Computed values

## bare Cu(111), inhibitor layer of (dimethylamino)trimethylsilane (bound by SiMe3(NMe2) → SiC5H14N* + ½ H2), 1.48 nm² cell
RPBE//r2SCAN+rVV10 results
remark: r2SCAN+rVV10 missed its lab check on layers' densities and losses; the full layer is unfavourable at 200 °C and 100 Pa; the full layer's count is a toss-up; this layer may not form
incremental reaction energy per molecule from 2 to 2.7 molecules per nm²: 2.04 eV
incremental reaction energy per molecule from 2.7 to 3.4 molecules per nm²: 3.91 eV